Simulation summary

At the revTPSS level, orthorhombic zirconium monosilicide (ZrSi) (Cmcm) shows an electronic density of states near the Fermi level (within about 0.4 eV) of 0.436 states/eV per atom.

At the DFT-PBE level, trigonal In6NP3Sb2 (P3m1) (uniaxial [1-100] strain of -0.8%) (remark: doubtful: the k-mesh, or the interpolation on it, may be too coarse) shows an electronic density of states near the Fermi level (within about 0.4 eV) of 0.098 states/eV per atom.

At the DFT-PBE level, γ-nickel (AFM, alternating (111) planes) (remark: doubtful) shows an electronic density of states near the Fermi level (within about 0.4 eV) of 2.066 states/eV per atom.

At the DFT-r2SCAN level, monoclinic Mg10TlPb (C2) shows an electronic density of states near the Fermi level (within about 0.4 eV) of 0.381 states/eV per atom.

According to DFT-PBE, Ta8Nb2C5 (C2/m) (remark: doubtful: the average over energy may be far from the value at the Fermi level itself, and can even change the other way) has an electronic density of states near the Fermi level (within about 0.4 eV) of 0.314 states/eV per atom.

At the DFT-PBE level, Pd4Se3S5 (R3) (+1.6% biaxial strain in the (0001) plane, other dimensions held) shows an electronic density of states near the Fermi level (within about 0.4 eV) of 0.609 states/eV per atom, a strain energy of 5.542 meV per atom and an avg. in-plane stress (+ = tension) of 2.787 GPa.

According to DFT (LDA), trigonal W3SnSSe7 (P3m1) (-1.6% isotropic strain within the (0001) plane) has an electronic density of states near the Fermi level (within about 0.4 eV) of 0.174 states/eV per atom.

According to DFT-PBEsol, orthorhombic dinickel silicide (uniaxial [001] strain of +0.5%) has an electronic density of states near the Fermi level (within about 0.4 eV) of 0.417 states/eV per atom, a strain energy of 0.161 meV per atom and a uniaxial normal stress (compression negative) of 1.214 GPa.

At the SCAN level, C14 HfAl2 (P63/mmc) (+1% isotropic strain within the (0001) plane) (remark: doubtful: the average over energy may be far from the value at the Fermi level itself, and can even change the other way) shows an electronic density of states near the Fermi level (within about 0.4 eV) of 0.341 states/eV per atom.

According to DFT-r2SCAN, Hf3TiNb2N6 (C2/m) (-1.5% uniaxial strain along [001]) has an electronic density of states near the Fermi level (within about 0.4 eV) of 0.340 states/eV per atom, a strain energy of 3.131 meV per atom and a uniaxial normal stress (compression negative) of -5.915 GPa.

According to DFT-PBE, trigonal NiAgAl3 (P3m1) ((0001) plane strained biaxially by +3.6%, remaining dimensions unchanged) has an electronic density of states near the Fermi level (within about 0.4 eV) of 0.250 states/eV per atom, a strain energy of 30.66 meV per atom and an avg. in-plane stress (+ = tension) of 7.942 GPa.

According to DFT-PBEsol, tetragonal La4MnFe3Si4 (P-4m2) (+3% isotropic strain within the (110) plane) has an electronic density of states near the Fermi level (within about 0.4 eV) of 0.954 states/eV per atom, a spin polarization around the Fermi energy of -17.66 %, a maximum local spin moment of 1.308 μ_B, a strain energy of 15.12 meV per atom and an avg. in-plane stress (+ = tension) of 3.895 GPa.